Pd on C's site in C (Fd-3m) (charge -2, spin 1, about C3v symmetry, nucleus: Pd with 12 C at 1.88 to 2.56 Å, part of the defect and with the most spin) was studied in DD-PBE0 on HSE06 geometries (remark: transition-metal guests' couplings missed their lab check; the orbital term is left out, and may be large), where its axial term (A∥ − a)/2 of the hyperfine interaction with the palladium-105 nucleus equals 20.4 MHz.

Within PBEsol on HSE06 geometries, Pd replacing Ga (Pd_Ga) in monoclinic Ga2O3 (charge 0, spin 1/2, on the Ga site with 6 O at a mean 2.00 Å, about C1 symmetry, nucleus: Pd with 6 O at 2.00 to 2.23 Å, part of the defect and with the most spin) (remark: transition-metal guests' couplings missed their lab check; the orbital term is left out, and may be large) is found to have an axial term (A∥ − a)/2 of the hyperfine interaction with the palladium-105 nucleus of -35.1 MHz.